DFT results

When ZnO (P63mc) with I on 6.25% of the O sites (2.6×10²¹ cm⁻³) (periodic array of neutral dopants, at the undoped r2SCAN lattice, no spin-orbit coupling) is calculated with LAK on r²SCAN geometries (remark: not checked against measurements), the ΔE on doping of the lowest split VBM level is -0.164 eV, the spectral weight carried by the lowest component of the split valence band maximum is 12 %, the shift of the second-lowest VBM sublevel (doped − undoped) is 0.107 eV and the weight of the second-lowest split VBM level in the spectral function is 64 %.

When 2H-WSe2 (P63/mmc) with Ta on 12.5% of the W sites (2.0×10²¹ cm⁻³) (bulk layered crystal, periodic array of neutral dopants, at the undoped r2SCAN+rVV10 lattice, no spin-orbit coupling) is calculated with HSE06 on r²SCAN+rVV10 geometries (remark: not checked against measurements), the energy of the lowest minority-spin VBM-derived level relative to the undoped VBM is -0.863 eV, the host VBM character of the lowest VBM-derived minority-spin level is 8 %, the doping-induced shift of the second-lowest level of the split valence band edge (minority spin) is 0.349 eV and the host VBM character of the second-lowest VBM-derived minority-spin level is 91 %.

When heavily selenium-doped β-Ga2O3 (C2/m) with dopants occupying 2.78% of the oxygen sites (1.6×10²¹ atoms/cm³) (periodic array of neutral dopants, site beside 3 Ga (1 of them tetrahedral), at the undoped r2SCAN lattice, no spin-orbit coupling) is calculated with LAK on r²SCAN geometries (remark: not checked against measurements), the ΔE on doping of the lowest split VBM level is -0.134 eV, the spectral weight carried by the lowest component of the split valence band maximum is 59 %, the shift of the second-lowest VBM sublevel (doped − undoped) is -0.077 eV, the weight of the second-lowest split VBM level in the spectral function is 11 %, the shift on doping of the third-lowest level into which the valence band edge splits is 0.761 eV and the spectral weight of the third-lowest level into which the valence band edge splits is 16 %.

When 2H-MoS2:V (P63/mmc, 12.5% Mo-site substitution, [V] = 2.3×10²¹ cm⁻³) (bulk layered host at its undoped r2SCAN+rVV10 lattice constants, regularly spaced neutral dopants, without spin-orbit effects) is calculated with r²SCAN on r²SCAN+rVV10 geometries (remark: not checked against measurements), the ΔE on doping of the lowest split VBM level is -0.776 eV, the spectral weight carried by the lowest component of the split valence band maximum is 8 %, the shift of the second-lowest VBM sublevel (doped − undoped) is 0.250 eV and the weight of the second-lowest split VBM level in the spectral function is 91 %.